{"compound": "Ag3AuCu2Sn2", "space_group": "Amm2, no. 38", "method": "DFT (PBEsol)", "DOS near EF (about ±0.2 eV) [states/eV per atom]": 0.265, "Voigt–Reuss–Hill shear modulus [GPa]": 28.90, "E_VRH [GPa]": 79.64, "Poisson's ratio (Voigt–Reuss–Hill average)": 0.378, "longitudinal wave velocity of the polycrystalline aggregate [km s⁻¹]": 3.683, "transverse wave speed cT in a polycrystalline solid [km s⁻¹]": 1.632}
{"compound": "Au2In3", "space_group": "P-3m1, no. 164", "method": "MS-PBEl", "DOS near EF (about ±0.2 eV) [states/eV per atom]": 0.360}
{"compound": "La3AlO", "space_group": "Pm-3m", "system": "+1.12% shear strain between [110] and [001]", "method": "LAK", "DOS near EF (about ±0.2 eV) [states/eV per atom]": 0.586, "E_strain [meV per atom]": 0.376, "shear stress component [GPa]": 0.416}
{"compound": "HgSbP", "space_group": "Cm, no. 8", "system": "-1.6% [010] uniaxial strain", "method": "r²SCAN+D3(BJ)", "DOS near EF (about ±0.2 eV) [states/eV per atom]": 0.050, "E_strain [meV per atom]": 1.305, "σ (uniaxial, tension positive) [GPa]": -0.989}
{"compound": "MgSn5", "space_group": "P-6m2, no. 187", "method": "DFT (PBEsol)", "DOS near EF (about ±0.2 eV) [states/eV per atom]": 0.510, "direction-averaged Drude plasma frequency [eV]": 8.461, "in-plane Drude plasma frequency [eV]": 9.052, "bare c-axis plasma frequency ωp,c [eV]": 7.134, "direction-averaged ρλ [10⁻¹⁶ Ω m²]": 8.398, "basal-plane ρλ [10⁻¹⁶ Ω m²]": 7.616}
{"compound": "Sc2Pt3Al", "space_group": "R-3m, no. 166", "method": "r2SCAN meta-GGA", "DOS near EF (about ±0.2 eV) [states/eV per atom]": 0.458, "direction-averaged Drude plasma frequency [eV]": 4.582, "in-plane Drude plasma frequency [eV]": 3.338, "bare c-axis plasma frequency ωp,c [eV]": 6.380, "direction-averaged ρλ [10⁻¹⁶ Ω m²]": 13.37, "basal-plane ρλ [10⁻¹⁶ Ω m²]": 24.28}
{"compound": "ZrCoNiSi2", "space_group": "I-4m2, no. 119", "method": "OFR2", "DOS near EF (about ±0.2 eV) [states/eV per atom]": 0.500, "degree of spin polarisation around EF [%]": 8.94, "largest atomic spin magnetic moment [Bohr magnetons]": 0.656}
{"compound": "MgSc3N", "space_group": "Pm-3m, no. 221", "method": "SCAN", "DOS near EF (about ±0.2 eV) [states/eV per atom]": 0.938}
{"compound": "PtPd", "space_group": "P63/mmc", "method": "BLYP", "DOS near EF (about ±0.2 eV) [states/eV per atom]": 2.150, "average Fermi velocity [10⁵ m/s]": 2.606}
{"compound": "Au3AgBi2", "space_group": "I4/mmm", "method": "optB88-vdW", "DOS near EF (about ±0.2 eV) [states/eV per atom]": 0.443}
{"compound": "Ca3Au2", "space_group": "P-3m1, no. 164", "method": "optPBE-vdW", "DOS near EF (about ±0.2 eV) [states/eV per atom]": 0.665}
{"compound": "BaCdPt2Al", "space_group": "I-4m2", "system": "on the lattice of BaCdPt2In", "method": "OFR2", "DOS near EF (about ±0.2 eV) [states/eV per atom]": 0.475}
{"compound": "In2PtAg", "space_group": "P4/mmm, no. 123", "method": "SCAN+rVV10", "DOS near EF (about ±0.2 eV) [states/eV per atom]": 0.302}
{"compound": "CaYSn2", "space_group": "P4/mmm, no. 123", "method": "HSE06 hybrid DFT", "remark": "doubtful: the k-mesh, or the interpolation on it, may be too coarse", "DOS near EF (about ±0.2 eV) [states/eV per atom]": 0.489, "average Fermi velocity [10⁵ m/s]": 7.434}
{"compound": "VP2", "space_group": "C2/m", "system": "+1.6% uniaxial strain along [001], other dimensions held", "method": "r2SCAN meta-GGA", "DOS near EF (about ±0.2 eV) [states/eV per atom]": 0.146, "E_strain [meV per atom]": 3.702, "σ (uniaxial, tension positive) [GPa]": 5.319}
{"compound": "Sr2TiAlO6", "space_group": "Fm-3m, no. 225", "method": "DFT-LDA", "DOS near EF (about ±0.2 eV) [states/eV per atom]": 0.436}